Calculated properties

| compound | space group | system | method | remark | mean electron mass [electron masses] | experiment |
|---|---|---|---|---|---|---|
| LaYCu2O4 | P2/m | - | DFT-PBEsol | doubtful: it relaxed to a cell whose proportions differ from the given one's by over 8% | 0.63 | - |
| ZnGeN2 | R-3m | - | DFT (LDA) | - | 0.44 | - |
| gold(I) sulfide | Pn-3m | at a pressure of 1 GPa | DFT-PBEsol | - | 0.18 | - |
| C<sub>2</sub>SiZr | P6<sub>3</sub>mc | - | DFT (r2SCAN) | - | 0.50 | - |
| zincblende boron nitride | - | at a pressure of 6 GPa | DFT (r2SCAN) | - | 0.37 | - |
| magnesium germanium nitride | R-3m | - | DFT-PBEsol | - | 0.40 | - |
| sodium chloride | - | - | DFT-PBEsol | - | 0.39 | - |
| B4 magnesium selenide | - | biaxial ε<sub>∥</sub> = -2%, (0001) plane | DFT-PBEsol | - | 0.19 | - |
| AlInN<sub>3</sub>Sc | P3m1 | - | DFT-PBE | - | 0.54 | - |
| gallium phosphide | - | +1.6% biaxial strain in (001), no Poisson relaxation | DFT-PBE | - | 0.09 | GaP (F-43m): electron mass 0.25 m_e (n-type, cyclotron mass, B along [100], pulsed-field cyclotron resonance) |
| BInPSb | R3m | biaxial ε<sub>∥</sub> = -1.5%, (0001) plane | WC | doubtful: the gap is so narrow that the bands may be inverted | 0.31 | - |
| zincblende beryllium telluride | - | -0.5% uniaxial strain parallel to [111] | PBE+D3(BJ) | - | 0.29 | - |
| rock-salt MgS | Fm-3m | - | DFT-PBEsol | - | 0.34 | - |
| cubic boron arsenide | - | at a pressure of 5 GPa | DFT-PBEsol | - | 0.29 | - |
| KLaO2 | R-3m | - | rSCAN | - | 0.82 | - |
| Rb<sub>6</sub>Se<sub>2</sub>Te | Immm | - | DFT (LDA) | - | 0.29 | - |
| zinc-blende GaAs | F-43m | -3% biaxial strain in the (111) plane | DFT-PBEsol | - | 0.04 | unstrained GaAs (zinc blende, F-43m): electron mass 0.067 m_e (0 K) |
| B<sub>3</sub>N<sub>2</sub>P | I-4m2 | - | optB88-vdW | - | 0.43 | - |
| STeZn<sub>2</sub> | P3m1 | at a pressure of 0.5 GPa | DFT-PBEsol | doubtful: the gap is so narrow that the bands may be inverted | 0.12 | - |
| calcite (calcium carbonate) | - | at a pressure of 10 GPa | DFT-PBEsol | doubtful | 1.72 | - |
| BrClK<sub>2</sub>O<sub>6</sub> | R3m | - | DFT-PBEsol | - | 0.95 | - |
| AlIn<sub>2</sub>Sb<sub>3</sub> | Imm2 | - | revTPSS | - | 0.03 | - |
| NaLi7Se4 | P-43m | - | WC | - | 0.40 | - |
| ceria (CeO<sub>2</sub>) | - | +1.5% biaxial strain in (001), no Poisson relaxation | DFT (r2SCAN) | doubtful | 3.47 | - |